Mg7Ni4V4O17 (P-1) / HSE06 hybrid DFT / heat of formation: -2.43 eV atom⁻¹
BaBeSi (P63/mmc) / r2SCAN+rVV10 / incompressibility: 51 GPa
Na₃SbO₃ (I-43m) / HSE06 hybrid DFT / computed minimum direct energy gap: 4.12 eV / bandgap calculated with spin–orbit coupling (SOC): 4.03 eV
Y5Ni10Al2 (Imm2), (110) surface, no spin / r2SCAN meta-GGA / γ_surf: 1.63 J m-2
MgSc₅Nb₆O₂₄ (P-1) / r2SCAN meta-GGA / magnetic moment per atom: 0.00 μB per atom
Pt3GaGe5 (Imm2), (010) surface / r2SCAN meta-GGA / γ_surf: 0.85 J m-2
ordered Cd₀.₅Zn₀.₅Te (P-4m2) / HSEsol / atomic volume: 30.9 Å^3/atom
LiSr₇Ir₁₆O₄₈ (Cm) / r2SCAN meta-GGA (remark: the magnetic order is undecided) / magnetic moment per atom: 0.02 μB per atom